compound, space group, system, method, remark, "formation energy relative to that of Zr's most stable site (extreme Ni-rich limit, where a native defect costs no energy) [eV]", "formation energy relative to that of Zr's most stable site (extreme Si-rich limit, where a native defect costs no energy) [eV]", formation energy relative to that of Zr's most stable site (chemical potentials midway between their two extremes) [eV]
orthorhombic NiSi, "Pnma, #62", Zr_{Si}, DFT (r2SCAN), not checked against measurements, 0.00, 1.34, 0.00